| compound | symmetry | case | observed | theory | remark | result |
|---|---|---|---|---|---|---|
| ScAlN2 | P-4m2 | - | - | PBEsol | - | reciprocal of the direction-averaged inverse hole effective mass 1.862 m_0 |
| ordered In0.75Ga0.25N | R-3m, no. 166 | - | - | LAK | doubtful | reciprocal of the direction-averaged inverse hole effective mass 0.638 m_0 |
| HfTi3Ni4Sn4 | P-43m, no. 215 | - | - | PBEsol | - | reciprocal of the direction-averaged inverse hole effective mass 0.841 m_0; G_H 75.81 GPa; Young's modulus E in the Hill approximation 192.2 GPa; highest phonon frequency at q = 0 for the cell used in the calculation 261.3 cm^-1; ΔE_mix vs. F-43m HfNiSn and F-43m TiNiSn 8.479 meV per atom; Poisson's ratio from the Hill-averaged bulk and shear moduli 0.268 |
| zinc-blende gallium arsenide | F-43m, no. 216 | - | hole mass 0.45 m_e (zincblende) | mBJ | - | reciprocal of the direction-averaged inverse hole effective mass 0.175 m_0 |
| GaAlO3 | R3m, no. 160 | - | - | r2SCAN+D3(BJ) | - | reciprocal of the direction-averaged inverse hole effective mass 0.903 m_0 |
| ZrSiC2 | P63mc, no. 186 | - | - | PBEsol | - | reciprocal of the direction-averaged inverse hole effective mass 0.705 m_0 |
| Cu3In2GaO6 | C2/m | - | - | PBEsol | doubtful | reciprocal of the direction-averaged inverse hole effective mass 4.255 m_0 |
| α-boron | - | -1% equibiaxial strain in (0001) | unstrained B (β-rhombohedral, R-3m): hole mass 1.8 m_e | PBEsol | - | reciprocal of the direction-averaged inverse hole effective mass 0.267 m_0; E_strain 3.364 meV per atom; mean biaxial stress (tension positive) -6.110 GPa |